DFT results

Within r2SCAN+rVV10, a tetragonal PbZr0.5Ti0.5O3(001) thin film (space group P4mm) with rhodium (001) top and bottom electrodes shorted together (16 cation planes thick, ending in (Zr,Ti)O2 below and PbO above, ordered alloy, fcc Rh strained to fit the film, single domain, polarized toward the top interface, planes counted from the interface that the polarization points away from) (remark: not checked against measurements; the electrode is strained by up to 6.0%) is found to have a local density of states at the Fermi energy in cation plane 7 of 3.4e-06 per eV per cation, a local density of states at the Fermi energy in cation plane 8 of 3.8e-07 per eV per cation, a local density of states at the Fermi energy in cation plane 9 of 1.4e-06 per eV per cation, a local density of states at the Fermi energy in cation plane 10 of 1.7e-06 per eV per cation, a local density of states at the Fermi energy in cation plane 11 of 2.3e-05 per eV per cation and a local density of states at the Fermi energy in cation plane 12 of 5.6e-05 per eV per cation. A Ga atom (bonded to 4 O; 2.93 Å from the defect) at interstitial H (charge -1; as H on metal; nearest metals In at 1.8 Å, Zn at 2.5 Å, Ga at 2.9 Å, In at 3.1 Å and Ga at 3.1 Å) in InGaZnO4 (amorphous, quench rate = 3 K/ps) was studied in LAK on r2SCAN geometries (remark: such values missed their lab check; a learned potential made the glass; usually not the lowest form at this charge; includes a lasting rearrangement of the glass), where its ⁷¹Ga quadrupole coupling constant (C_Q) equals 11.6 MHz. Within DD-PBE0 on HSE06 geometries, hydrogen at an interstitial site adjacent to a scandium-on-hafnium substitution (H_i–Sc_Hf) in HfO2 (Pca2_1) (charge -1, spin 1/2, about C1 symmetry, nucleus: O with 4 Hf at 2.11 to 2.27 Å, 2.7 Å from the atom with the most spin) (remark: this charge is never the stable one; the electron may be partly the host's own) is found to have a Fermi contact hyperfine coupling a_iso of ¹⁷O of -22.1 MHz, a ¹⁷O anisotropic hfi parameter (A∥ − a)/2 of -8.10 MHz and a Voronoi spin population of the atom of 0.074 electrons. An O atom (neighbours Ga at 1.91 Å (which has 5 O), In at 2.06 Å (5 O), In at 2.15 Å (5 O); 3.54 Å from the defect) at an O vacancy (charge 0; the missing O was bonded to 1 In, 2 Ga and 1 Zn; nearest metals Ga at 1.5 Å, Zn at 1.8 Å, In at 2.3 Å, Ga at 2.8 Å and Zn at 3.1 Å) in amorphous InGaZnO_x (In/Ga/Zn molar ratio 1/4/1) was studied in r2SCAN with half a core hole (remark: such values missed their lab check; a learned potential made the glass), where its defect-induced shift of the same atom's O K-edge onset equals -0.43 eV and its ΔE_centroid (O K-edge XAS, relative to the same atom without the defect) equals 0.33 eV. Within r²SCAN, a tin-on-gold substitution (SnAu) in AuAl2 (Fm-3m) is found to have a q_Bader(Sn) of -2.30 e, a local magnetic moment on Sn of 0 Bohr magnetons, a defect relaxation volume of 10.8 Å^3 and a shortest tin-aluminum distance of 2.79 Å. Within LAK on r2SCAN geometries, an In atom (bonded to 5 O; 2.60 Å from the defect) at interstitial H (charge +1; as a hydroxyl; nearest metals Zn at 2.5 Å, In at 2.6 Å, In at 2.6 Å, In at 3.3 Å and Zn at 3.4 Å) in amorphous In-Ga-Zn oxide (In:Ga:Zn = 4:1:1) (remark: such values missed their lab check, which had only other elements; a learned potential made the glass) is found to have a QCC C_Q for In-115 of 184 MHz. A surface Zr atom (bonded to 6 O, and to O of the adsorbate; 1.1 Å below the adsorbate-free surface's top heavy atom) beside reacted SOCl2 (split into ClOS (on O and Zr) and Cl (on Zr)) on bare monoclinic ZrO2(-111) (coverage 0.75 per nm²) was studied in r2SCAN ΔSCF on r2SCAN+rVV10 geometries (remark: its lab check passed, but had no case like this; other products may be lower; less sure for a transition metal in a compound), where its Zr 3d5/2 BE shift from the substrate signal equals 0.20 eV, its initial-state contribution to the Zr 3d5/2 core-level shift relative to the substrate peak equals 0.16 eV and its final-state term of ΔE_B(Zr 3d5/2) relative to the substrate peak equals 0.04 eV. An ordered monolayer of the phosphonic acid C10H6F17O3P (R-PO(OH)2 → RPO3H* + H*, R = 1H,1H,2H,2H-perfluorodecyl, H* on a surface anion) on clean (10-10) facet of AlN (1-molecule cell, 3.24 molecules/nm²) was studied in r2SCAN+rVV10 on rev-vdW-DF2 geometries (remark: this kind of calculation missed its lab check; such changes were mostly too negative; protons moved, so the layer isn't quite the equation's product), where its coating-induced vacuum level shift without band bending equals 2.78 eV. An osmium-on-molybdenum substitution (OsMo) in MoN (Pnma) (chemical potentials bounded by the elemental phases or spontaneous vacancy formation, competing compounds not considered) was studied in optB86b-vdW on r2SCAN geometries (remark: not checked against measurements; the perfect host can distort, which makes this less sure), where its solution energy of Os under Mo-rich conditions, relative to bulk Os equals 2.61 eV and its solution energy of Os under N-rich conditions, relative to bulk Os equals 1.53 eV. Within r2SCAN with semicore states, an O atom (bonded to 4 Ga at 1.86 to 2.21 Å) in amorphous In-Ga oxide (In:Ga = 1:2) (defect-free, quenched sample 8) (remark: such values missed their lab check; a learned potential made the glass) is found to have a ¹⁷O quadrupolar coupling constant C_Q of 2.72 MHz. Within PBEsol on HSE06 geometries, a manganese-on-gallium substitution adjacent to an arsenic-on-nitrogen substitution (MnGa–AsN) in hexagonal GaN (charge -1, spin 5/2, about C3v symmetry, nucleus: Ga with 4 N at 1.95 to 1.96 Å, 4.64 Å from the atom with the most spin) is found to have an e²qQ/h for ⁶⁹Ga of 1.27 MHz and a Voronoi spin population of the atom of 0.016 electrons. Within DD-PBE0 on HSE06 geometries, a strontium-on-hafnium substitution adjacent to a nitrogen-on-oxygen substitution (SrHf–NO) in ordered Hf0.5Zr0.5O2 (Pc) (polar orthorhombic phase, Hf and Zr in alternate (001) planes, charge 0, spin 1/2, on the O site with 2 Hf and 1 Zr at a mean 2.11 Å, about C1 symmetry, nucleus: O with 2 Hf at 1.99 to 2.18 Å and 1 Zr at 2.12 Å, 2.72 Å from the atom with the most spin) is found to have a Fermi contact hyperfine coupling a_iso of ¹⁷O of -6.60 MHz, a ¹⁷O anisotropic hfi parameter (A∥ − a)/2 of -3.39 MHz, a ¹⁷O quadrupolar coupling constant C_Q of 0.93 MHz and a Voronoi spin population of the atom of 0.019 electrons. Within RPBE on r2SCAN geometries, a manganese-on-silicon substitution (MnSi) in RhSi (Pnma) (chemical potentials bounded by the elemental phases or spontaneous vacancy formation, competing compounds not considered) (remark: not checked against measurements) is found to have a solution energy of Mn under Rh-rich conditions, relative to bulk Mn of 0.59 eV and a solution energy of Mn under Si-rich conditions, relative to bulk Mn of 2.17 eV. atomic Cu adsorbed on Al-terminated θ-CuAl2(001) precovered with 19.2 H per nm² (1.46 nm² cell) was studied in r2SCAN+rVV10//rev-vdW-DF2 (remark: the same calculation in rev-vdW-DF2 missed its lab check on clean surfaces; the surface itself rearranges), where its coverage-induced change in adsorption energy from the clean surface (positive if weaker) equals -0.87 eV. an O vacancy with added NH near the interface of amorphous HfO2 on amorphous SiO2 (0.3 Å into the amorphous HfO2 from interface 1) was studied in HSE (remark: one site in one model; this method missed its lab check), where its 177Hf isotropic hyperfine interaction at the main spin-bearing atom, charge state -1 equals 21.8 MHz. Mo_ad on free-standing ML MoSi2N4 was studied in r2SCAN+rVV10 (remark: such values missed their lab check), where its transition level ε(0/+1) measured from the VBM equals 0.79 eV, its transition level ε(0/+1) measured down from the CBM equals 1.12 eV and its absolute (+1/0) transition level (vacuum level = 0) equals -4.69 eV.